| Crystal | Case | Functional | Change in cation energy upon geometry optimization from the neutral structure [eV] |
|---|---|---|---|
| gaseous Te(OH)(OiPr) | name: hydroxo(isopropoxo)tellurium | ωB97M-V//ωB97X-D3(BJ) | -0.34 |